{"formula": "AsBaCdF", "sg": "P4/nmm", "case": "-0.75% uniaxial strain along [001]", "xc": "LDA", "harmonic mean of the directional hole effective masses [mₑ]": 0.340, "E_strain [meV/atom]": 0.169, "σ (uniaxial, tension positive) [GPa]": -0.336}